DFT-r2SCAN predicts that vanadium aluminium carbide (P63/mmc) (MAX structure, stretched along [0001] with every other stress component held at zero) has an effective elastic modulus of the slowest sound wave at tensile strain ε = 17.5% of 43.7 GPa.
DFT-r2SCAN gives tantalum trialuminide (I4/mmm) (D0₂₂ lattice compressed along [001] under uniaxial stress, transverse and shear stresses relaxed) a smallest eigenvalue ρv² of the acoustic tensor under 12% compressive strain of 58.5 GPa.
DFT-r2SCAN gives cadmium monosulfide (F-43m) (shear plane (111), shear direction [11-2], remaining stresses zero) a ρv² of the slowest elastic wave under 42% shear strain of 1.9 GPa.
DFT-r2SCAN gives titanium disilicide (Cmcm) (C49-type, a < c < b, sheared along [100] on (001), with the other five stress components relaxed) a ρv² of the slowest elastic wave under 10.5% shear strain of 74.6 GPa and a ρv² of the slowest elastic wave under 14% shear strain of 55.7 GPa.
DFT-PBEsol gives Co (P63/mmc) (in tension along [10-10], other stresses relaxed) an effective elastic modulus of the slowest sound wave at tensile strain ε = 10% of 4.8 GPa.
r2SCAN+rVV10 predicts that hafnium(IV) sulfide (P-3m1) (1T polytype, shearing of (0001) planes in the [2-1-10] direction, other stresses allowed to relax) (remark: the indices depend on the axes' setting, which may be turned 180° about c from the usual one) has a ρv² of the slowest elastic wave under 7% shear strain of 1.6 GPa.
DFT-r2SCAN gives scandium trialuminide (Pm-3m) (L1₂ structure, uniaxial deformation normal to (110) with the transverse lattice parameters held fixed) (remark: past the first instability in r2SCAN) an effective elastic modulus of the slowest sound wave at tensile strain ε = 24% of 5.4 GPa, an effective elastic modulus of the slowest sound wave at tensile strain ε = 27% of 5.0 GPa and an effective elastic modulus of the slowest sound wave at tensile strain ε = 30% of 3.5 GPa.
DFT-r2SCAN predicts that elemental ruthenium (Fm-3m) (biaxial tension, εxx = εyy, σzz = 0, z ⊥ (100)) (remark: run without spin, though a magnetic state lies lower at the highest stress) has a stiffness of the softest long-wavelength acoustic mode at 4% biaxial strain of 125.8 GPa.
DFT-r2SCAN predicts that SiC (P63mc) (6H polytype, in tension along [2-1-10], other stresses relaxed) has an effective elastic modulus of the slowest sound wave at tensile strain ε = 22.5% of 37.6 GPa.
DFT-r2SCAN gives barium difluoride (Fm-3m) (CaF2-type, under uniaxial tensile stress along [100]) (remark: past the first instability in r2SCAN) an effective elastic modulus of the slowest sound wave at tensile strain ε = 17.5% of 10.0 GPa, an effective elastic modulus of the slowest sound wave at tensile strain ε = 27.5% of -6.5 GPa and an effective elastic modulus of the slowest sound wave at tensile strain ε = 42.5% of -28.3 GPa.
DFT-r2SCAN predicts that cobalt monoaluminide (Pm-3m) (compression ∥ [110], all other σij = 0) (remark: run without spin, though a magnetic state lies lower at the highest stress) has a smallest eigenvalue ρv² of the acoustic tensor under 10% compressive strain of 30.0 GPa.
DFT-r2SCAN gives gallium(III) antimonide (F-43m) (shear plane (111), shear direction [-1-12], remaining stresses zero) a ρv² of the slowest elastic wave under 24.5% shear strain of 5.6 GPa.